First-principles data

* MgPb₃TeS₂Se in P1, at 0.5 GPa: SCAN0 computed band gap 1.78 eV